non-crystalline In-Ga oxide of metal composition In:Ga = 2:1, Ga atom (bonded to 4 O; 2.81 Å from the defect) at interstitial H (charge -1; as a hydroxyl; nearest metals In at 2.6 Å, In at 2.8 Å, In at 2.8 Å, In at 2.8 Å and Ga at 2.8 Å) / LAK on r²SCAN geometries (remark: such values missed their lab check; a learned potential made the glass; metals trap two of the electrons, and in HSE06 such forms are almost never as stable as charge +1; includes a lasting rearrangement of the glass) / nuclear quadrupole coupling constant C_Q of ⁷¹Ga -8.1 MHz
Ga2O3 in the amorphous state, Ga atom (bonded to 5 O; 3.99 Å from the defect) at an O vacancy (charge 0; the missing O was bonded to 3 Ga; nearest metals Ga at 1.6 Å, Ga at 1.8 Å, Ga at 2.1 Å, Ga at 3.1 Å and Ga at 3.3 Å) / DFT-r2SCAN (remark: such values missed their lab check; a learned potential made the glass) / nuclear quadrupole coupling constant C_Q of ⁷¹Ga 29.2 MHz / electric-field-gradient (EFG) asymmetry η 0.82